DFT results

(10-10)-oriented BiPd surface (P63/mmc), 11.1 Å thick film by PET-MAD-S 1.6 (machine-learned potential) => surface energy per unit area 0.67 J/m²
(11-20)-oriented C2TaTi surface (R-3m), 7.8 Å thick film by PBE => theoretical energy band gap 0.00 eV
(100)-oriented Co2NiSi6 surface (I4/mmm), 7.5 Å thick film by PBEsol (remark: doubtful: the cell's symmetry or starting geometry may have kept it from a lower structure) => near-Fermi-level density of states (DOS, window half-width ≈ 0.2 eV) 0.526 states/eV per atom
BrClK2 (R-3m) by MACE-MPA-0+D3(BJ) (machine-learned potential) => formation energy from the elements -2.10 eV/atom
Cd3ZnS4 (P-43m), Li substituting for Zn, 1 in 4 by r2SCAN => theoretical largest eigenvalue gap in the neighborhood of the Fermi level 1.892 eV, theoretical highest occupied to lowest unoccupied eigenvalue gap 0.000 eV
CaB3C3 (R3m), neutral B vacancy, 28-atom cell by PBEsol => average nearest-neighbor outward relaxation at the defect site 0.038 angstrom, max. displacement of host atoms 0.853 angstrom
LiCoO2 (P4/mmm), (110) surface, 8.3 Å film by WC => near-Fermi-level density of states (DOS, window half-width ≈ 0.2 eV) 0.502 states/eV per atom, near-E_F spin polarization -50.23 %, largest atomic spin magnetic moment 2.209 μB
(101)-oriented Si2Th3 surface (P4/mbm), 3.6 Å thick film by r2SCAN+SOC => work function φ 3.10 eV
MoSTe (Cm), free-standing 2D crystal, 1-layer by rVV10 => cleaving energy 0.43 J/m²
CuO2Sn (P4mm), free-standing 2D crystal, number of layers: 3 by LDA+U (remark: doubtful) => near-Fermi-level density of states (DOS, window half-width ≈ 0.2 eV) 0.485 states/eV per atom
C2MoTa (P-6m2) by PBE => lattice parameter a 2.978 angstrom, length of lattice vector c 5.714 angstrom
GeN4SiSn (Pm) by PBEsol => volumetric mass density 5.033 g/cm^3, mean NN distance 1.815 angstrom, lattice parameter a 8.129 angstrom, b lattice parameter 3.120 angstrom, length of lattice vector c 8.196 angstrom, lattice parameter β (conventional cell) 119.0 °
(100)-oriented Pb4S3Te surface (C2/m), 7.1 Å thick film by PBE => theoretical E_g (direct) 0.509 eV
Ge5Pb2Si5 (P3m1), Bi_Pb (site 2 of 2), 1 of 6 replaced by r2SCAN => near-Fermi-level density of states (DOS, window half-width ≈ 0.4 eV) 0.145 states/eV per atom
AlB2 (P6/mmm), (11-20) surface, 9.0 Å film by PET-MAD-S 1.6 (machine-learned potential) => surface energy per unit area 2.40 J/m²
Bi2O2Te (I4/mmm), (101) surface, 11.5 Å film by r2SCAN => CBM depth below vacuum 3.30 eV
Mo2S8TaW (Cm) by r2SCAN+D3(BJ) => average layer spacing d_avg 6.048 angstrom
Al4In2Se3Te3, free-standing 2D crystal by r2SCAN => formation energy from the elements -0.60 eV/atom
Sb2SeTe2 (R3m), free-standing 2D crystal, 1-layer by HSE06 (remark: doubtful) => VBM depth below vacuum 5.19 eV
InO6Sc3 (R3) by PBEsol => single-crystal elastic constant C33 244.5 GPa, single-crystal elastic constant C44 78.29 GPa, highest Γ-point phonon frequency of the simulation cell 629.7 cm-1, isotropic Poisson ratio (VRH) 0.314, longitudinal wave velocity of the polycrystalline aggregate 7.649 km s⁻¹, transverse acoustic velocity v_T in polycrystalline form 3.982 km s⁻¹
AgTi2 (I4/mmm), neutral Ag_Ti, 27 atoms/cell by PBE => average nearest-neighbor outward relaxation at the defect site 0.014 angstrom, max. displacement of host atoms 0.049 angstrom
AuSb2Sn2 (P-1), neutral Au_Sb, pure-element reservoirs, 30-atom supercell by PET-OMAD-S (machine-learned potential) => E_form -0.05 eV
La3LuO14Zr4 (R-3m) by SevenNet-l3i5 (machine-learned potential) => bulk modulus B 158 GPa
(110)-oriented Al2CoCu surface (P4/mmm), 6.1 Å thick film by PBEsol (remark: doubtful: it includes the strain energy of another functional's geometry) => surface energy per unit area 1.82 J/m²